We ran PET-OMat-S (machine-learned potential) on Zr₂GeSiO₈ (I4̄) (+1.6% [100] uniaxial strain, lateral dimensions fixed) and found that its energy relative to the unstrained cell is 3.115 meV/atom and its uniaxial stress, positive in tension is 5.968 GPa.
We ran SevenNet-0+D3(BJ) (machine-learned potential) on Be₃ZnO₃Se (Pm) (uniaxial [100] strain of +1.5%) and found that its volume is 11.2 Å³ per atom.
We ran GGA-PBEsol on WMoO₆ (Cmm2) (+3% [001] uniaxial strain, lateral dimensions fixed) (remark: doubtful) and found that its hole mass (harmonic mean over directions) is 1.549 m_e.
We ran rev-vdW-DF2 on CdZnSSe (P6̄m2) and found that its formation energy is -0.45 eV per atom.
We ran GGA-PBE on CaCu3Zn2 (Cmmm) and found that its formation energy is -0.20 eV per atom.
When HfVCSi (R3m) is calculated with r²SCAN, the net magnetic moment is 0.22 μB per atom.
When SrTi2ZrO6 (P4/mmm) (at 4 GPa) is calculated with GGA-PBE (remark: doubtful), the largest spin moment on one atom is 0.111 μB.
We ran GLLB-SC on Mg₃SeTe₂ (Imm2) (uniaxial [100] strain of +1.5%) and found that its calculated smallest direct gap is 4.314 eV.
When MgZnS2 (P-4m2) is calculated with GGA-PBE (remark: without LO-TO splitting), the highest zone-center phonon frequency is 338 cm⁻¹.
When Sr₂HfTiO₆ (P4/mmm) is calculated with GGA-PBEsol (remark: doubtful), the hole mass (harmonic mean over directions) is 1.375 m_e.
When Sr2TiMnTe6 (P-3m1) is calculated with GGA-PBEsol, the calculated band gap is 0.00 eV.
When LaAgOS (lanthanum silver oxysulfide) (P3m1) (1 GPa) is calculated with GGA-PBEsol (remark: doubtful: the gap is so narrow that the bands may be crossed or inverted), the calculated smallest direct gap is 0.056 eV.
When HfCo₂PdSi₄ (Pm) ((010) plane strained biaxially by -2.25%, remaining dimensions unchanged) is calculated with GGA-PBE, the density of states within about 0.2 eV of the Fermi level is 0.447 states/eV per atom, the energy relative to the unstrained cell is 18.07 meV/atom and the mean in-plane stress, positive in tension is -9.540 GPa.
When SnGeC₄ (P3m1) is calculated with r²SCAN, the volume is 11.4 Å³ per atom.
We ran SevenNet-0 (machine-learned potential) on CuCrTe₂ (P4̄m2) and found that its lowest optical phonon at the zone centre (negative if imaginary) is 50.54 cm⁻¹.
When SnGeO₄ (Pmn2₁) (+2% [100] uniaxial strain, lateral dimensions fixed) is calculated with mBJ, the hole mass (harmonic mean over directions) is 1.888 m_e.
We ran GGA-PBEsol on Cu₃In₂AlO₆ (C2/m) ((001) plane strained biaxially by +3%) and found that its mean in-plane stress, positive in tension is 7.563 GPa.
We ran PBE+D3(BJ) on Al₂SeS (P6̄m2) ((0001) plane strained biaxially by -3.6%) and found that its lowest optical phonon at the zone centre (negative if imaginary) is 25.78 cm⁻¹ and its mean electronic relative permittivity is 6.802.
When Ga3AlO6 (Cm) (-0.8% biaxial strain in the (001) plane) is calculated with GGA-PBEsol, the hole mass (harmonic mean over directions) is 3.304 m_e, the energy relative to the unstrained cell is 1.576 meV/atom and the mean in-plane stress, positive in tension is -2.722 GPa.
We ran GGA-PBEsol on InGa₂N₃ (Cm) (uniaxial [010] strain of -3%) and found that its lattice constant a is 14.58 Å, its lattice constant b is 3.183 Å, its lattice constant c is 6.600 Å, its density is 6.592 g/cm³, its mean distance to the nearest neighbour is 1.971 Å and its shortest distance from In to its first shell of neighbours is 2.111 Å.
As measured, unstrained YAlO3 (orthorhombic perovskite, Pnma) has a density of 5.35 g/cm³. When YAlO₃ (yttrium orthoaluminate) (R32) (uniaxial [11̄00] strain of -1.2%) is calculated with GGA-PBEsol, the lattice constant a is 5.293 Å, the lattice constant c is 13.83 Å, the density is 4.828 g/cm³, the mean distance to the nearest neighbour is 1.997 Å, the shortest distance from Al to its first shell of neighbours is 1.948 Å and the longest distance from Al to its first shell of neighbours is 1.999 Å.
When Pb₃S₂Se (P3̄m1) is calculated with GGA-PBE, the volume is 28.1 Å³ per atom.
We ran MACE-MPA-0 (machine-learned potential) on AlSi₂NbO₈ (I4̄m2) and found that its formation energy is -2.76 eV per atom.
We ran LDA on Ti4CN3 (Pmmm) (-1% biaxial strain in the (010) plane) and found that its density of states within about 0.2 eV of the Fermi level is 0.372 states/eV per atom, its energy relative to the unstrained cell is 4.492 meV/atom and its mean in-plane stress, positive in tension is -7.375 GPa.